Simulation summary

When a Σ5(310) grain boundary in Mo with S in hole 1, in a 2-fold cell is calculated with PET-MAD (a learned potential, grain ang: 18, relaxed ang: 13), the segregation energy per defect is -2.66 eV and the excess volume Vex is 0.508 Å.

We ran PET-MAD (a learned potential) on a Σ11(113) grain boundary in Cu with C in hole 1 and C for its roomy atom, in a 3-fold cell and found that its segregation energy per defect is -0.78 eV, its grain boundary energy (GBE) is -0.443 J m⁻² and its excess volume Vex is 0.531 Å.

When the Σ17(530) GB of Cu with S inserted in cavity 1 is calculated with DFT-r2SCAN, the segregation energy per defect is -0.923 eV, the grain boundary energy (GBE) is 0.544 J m⁻², the excess volume Vex is 0.675 Å and the grain boundary specific resistivity is 0.4894 fΩ m².

We ran PET-OMATPES (a learned potential) on a Σ5(310) GB in cobalt (second configuration) containing hydrogen and boron interstitials at sites 1 and 3 respectively and found that its segregation energy per defect is -1.10 eV, its grain boundary energy (GBE) is -0.0301 J m⁻² and its excess volume Vex is 0.479 Å.

We ran PET-MAD (a learned potential) on a (11-22) grain boundary in Ru with S at interstitial site 1 and vacancies at both the expanded site and the compressed site and found that its segregation energy per defect is -1.01 eV, its grain boundary energy (GBE) is 1.54 J m⁻² and its excess volume Vex is 1.15 Å.

When the Σ17(530) GB of Mo with O inserted in cavity 3 is calculated with PET-MAD (a learned potential), the segregation energy per defect is -2.22 eV, the grain boundary energy (GBE) is 0.558 J m⁻² and the excess volume Vex is 0.349 Å.

We ran PET-MAD (a learned potential) on a Σ3(111) grain boundary in Cu with O in hole 1 and its roomy atom taken out, in a 3-fold cell and found that its segregation energy per defect is -0.428 eV, its grain boundary energy (GBE) is 0.341 J m⁻² and its excess volume Vex is 1.08 Å.

When a Cu Σ11(113) GB with a vacancy at the compressed site (4× supercell) is calculated with PET-MAD (a learned potential), the segregation energy per defect is 0.0333 eV, the grain boundary energy (GBE) is 0.805 J m⁻² and the excess volume Vex is 0.358 Å.

When a (20-21) grain boundary in Ru with C in hole 1 is calculated with PET-MAD (a learned potential), the segregation energy per defect is -0.851 eV, the grain boundary energy (GBE) is 0.255 J m⁻² and the excess volume Vex is 0.293 Å.

We ran PET-MAD (a learned potential) on the Ru (11-24) GB with a vacancy at the compressed site and found that its segregation energy per defect is -1.62 eV, its grain boundary energy (GBE) is 2.01 J m⁻² and its excess volume Vex is 0.325 Å.

When the Ru (10-11) GB with O interstitials at sites 1 and 3 is calculated with PET-MAD (a learned potential), the segregation energy per defect is -0.867 eV, the grain boundary energy (GBE) is -1.71 J m⁻² and the excess volume Vex is 1.50 Å.

When a Σ3(111) grain boundary in Mo, second form, with its tight atom taken out is calculated with PET-MAD (a learned potential), the segregation energy per defect is -3.19 eV, the grain boundary energy (GBE) is 1.90 J m⁻² and the excess volume Vex is 0.213 Å.